First-principles data

When an O atom (of a hydroxyl; neighbours Zn at 1.98 Å (which has 4 O), Zn at 1.99 Å (5 O), In at 2.13 Å (5 O); H at 1.030 Å; 1.03 Å from the defect) at interstitial H (charge +1; as a hydroxyl; nearest metals Zn at 2.4 Å, Zn at 2.5 Å, Zn at 2.6 Å, Ga at 2.6 Å and In at 2.6 Å) in InGaZnO4 quenched into the amorphous state at 270 K ps⁻¹ is calculated with r2SCAN (remark: not checked against measurements; a learned potential made the glass; without the cell's charged background, about 0.2 eV higher per unit of positive charge; with the core hole its sign may differ), the initial-state O 1s binding-energy shift (relative to its element's mean in the defect-free film) is 0.46 eV and the initial-state O 1s binding-energy shift (relative to the same atom without the defect) is 0.91 eV.
When the gas-phase dissociative ionization e⁻ + IF → I + F⁺ + 2 e⁻ is calculated with r²SCAN-D4//ωB97X-D3(BJ) (remark: not checked against measurements), the thermochemical threshold energy at 0 K is 20.22 eV.
When the etch step (*Si)GeHCl2 → *SiCl + GeHCl(g) (GeHCl leaving) on Si(111) with one H on each top Si atom (1.15 nm² slab cell) is calculated with HSE06-D3(BJ)//r²SCAN+rVV10 (remark: r2SCAN+rVV10 missed its lab check on desorption), the reaction energy (to the separated products) is 1.58 eV and the desorption energy of the gaseous product is 0.67 eV.
When the elementary step cyclo[CH2CHCHCHCHCHCHCH]* → cyclo[CCH2CHCHCHCHCHCH]* + H* over Si-terminated PtSi(011) (lattice parameters b < a < c) is calculated with rev-vdW-DF2 (remark: this method missed its lab check), the activation barrier from the adsorbed reactant is 1.10 eV.
When a W-on-Hf substitution (W_{Hf}) in ordered Hf0.5Zr0.5O2 (Pc) (total spin moment of 3 μB in the -1 charge state and 2 μB in the -2 charge state) is calculated with r2SCAN (remark: one charge is never the lowest (negative U); the host also self-traps holes; such energies were too low in their lab check), the vertical emission energy if radiative (hole capture at charge -2) is 2.98 eV.
When an N atom (in a molecule with no bond to the surface; bonded to 2 C and Ta; one of 4 alike) of intact adsorbed Ta(NMe2)5 on amorphous SiO2 with a surface OH density of 4.1 nm⁻² (coverage = 0.69/nm2) is calculated with r²SCAN ΔSCF on r²SCAN+rVV10 geometries (remark: its lab check passed, but had no case like this; one small patch, and a learned potential made the glass; the surface is metastable, as it has a lower form; at best metastable, as a reacted form is lower), the core-level N 1s binding energy (from the vacuum level of the adsorbate-free surface, calibrated to one measured line) is 402.75 eV.
We ran r²SCAN + T-matrix and Boltzmann transport on a Cu-on-Ge substitution (Cu_{Ge}) in zinc-blende Ge0.5Si0.5 (F-43m) (ordered model, q = -1, without phonon-carrier scattering) (remark: this method missed its lab check on dopants that give free carriers; rough, as its electronic state depends on the k-points; the real, disordered material conducts heat much less well; sensitive to a small gap between the defect's levels) and found that its threshold defect concentration (lowering the lattice thermal conductivity at 300 K by 10%) is 5.2e+17 cm⁻³ and its threshold defect concentration (lowering the lattice thermal conductivity at 300 K by 50%) is 1.4e+19 cm⁻³.
When Co occupying an Al site at the coincidence-site-lattice Σ5 (310)[001] symmetric tilt boundary in θ-CuAl2 (solute concentration at the boundary of 1 atom/0.91 nm²) is calculated with PBEsol (remark: not checked against measurements), the segregation energy from a substitutional site in bulk CuAl2 (negative if bound) (most stable site) is -1.08 eV.
We ran a mean-field microkinetic model on rev-vdW-DF2 (worse than guessing on published processes) on thermal ALD of Ru on Ru(0001) from Ru(C2H5)Cp(CO)2, then NH3 (doses: 10 Pa for 2 s then 100 Pa for 10 s, with 5 s purges) (remark: this model missed its lab check; the model has no sink for the precursor's carbon, so any that stays limits growth; no growth of Ru, with solid C favoured; that may be false, as this functional puts deposition too far uphill) and found that its net Ru growth per cycle (100 °C) is 0.00 atoms/nm², its net Ru growth per cycle (200 °C) is 0.00 atoms/nm² and its net Ru growth per cycle (300 °C) is 0.00 atoms/nm².
We ran r²SCAN+rVV10 on the reaction O-Zr(NMe2)3* → O-Zr(NMe2)(NMeCH2)* + HNMe2 (hydrogen transfer between ligands; following O-H* + Zr(NMe2)4 → O-Zr(NMe2)3* + HNMe2; the grafted Zr is bonded to two O of the surface) on hydroxylated monoclinic ZrO2(-111) with 4.5×10¹⁴ cm⁻² bridging OH groups (in-plane supercell area 1.33 nm²) and found that its length of the new Zr-C bond in the product is 2.26 Å.
When a Ga atom (bonded to 4 O at 1.79 to 1.88 Å) in amorphous mixed oxide of indium, gallium and zinc in the atomic proportions 2:1:1 (pristine structure from quench run 7) is calculated with r²SCAN with semicore states (remark: such values missed their lab check; a learned potential made the glass), the quadrupole coupling C_Q of ⁷¹Ga is -14.5 MHz.
When gaseous Co(SiCl3)(CO)2 (name: dicarbonyl(trichlorosilyl)cobalt) is calculated with ωB97X-D3(BJ) (remark: a ground state's spin is unsure), the zero-point energy is 0.584 eV.
When a C atom (bonded to 3 H and Ga; C-Ga 1.99 Å; one of 2 alike) of intact adsorbed GaMe3 on monoclinic HfO2(-111) hydroxylated to 2.3 bridged and 2.3 terminal OH groups/nm² (coverage = 0.76/nm2) is calculated with r²SCAN+rVV10, the shortest bond length C-H is 1.09 Å, the longest bond length C-H is 1.10 Å and the height above the adsorbate-free surface's top heavy atom is 1.0 Å.
We ran transition-state theory on r²SCAN+rVV10 on the reaction Ru(tmm)(CO)3 → Ru(tmm)(CO)2* + CO (Ru(tmm)(CO)3 = tricarbonyl(trimethylenemethane)ruthenium) at a full inhibitor layer of butylphosphonic acid (bound by BuPO3H2 + OH* → PC4H10O3* + H2O; 5.4 per nm²), less one molecule per cell, on amorphous Al2O3 with 7.2 OH per nm² (1.11 nm² cell, gas at 10 Pa) (remark: not checked against measurements; a structure isn't fully relaxed; from a constrained structure, not a true saddle; one patch of a glass that a learned potential made; other bonds change too; the final products' energy is unknown; the reference layer relaxed to a lower form; the slab has a lower form; with estimated vibrations) and found that its log10 of the net rate per site in s⁻¹, ignoring competing reactions (150 °C) is -69.6, its log10 of the net rate per site in s⁻¹, ignoring competing reactions (250 °C) is -56.3 and its log10 of the net rate per site in s⁻¹, ignoring competing reactions (350 °C) is -47.3.
We ran r²SCAN+rVV10 on antipolar o-ZrO2 (Pbca) with 6.25% Al cation substitution compensated by 1.56% vacancies on the O sublattice (in-plane lattice fixed to the polar phase's (001) plane at -3% biaxial strain, most stable orientation of this phase, one Zr30Al2O63 special quasirandom structure) and found that its effective coordination number of Al is 4.9, its mean bond length of Al is 1.908 Å, its effective coordination number of Zr is 6.7, its mean bond length of Zr is 2.137 Å, its effective coordination number of O is 3.3 and its mean bond length of O is 2.118 Å.
When [FeCl(H2O)5]⁺(aq) (quintet complex with an octahedral structure) is calculated with B3LYP-D4/C-PCM with no outer waters, the O-H bond length of the most positive H is 0.971 Å, the zero-point energy is 319.7 kJ/mol and the coordination number of Fe is 6.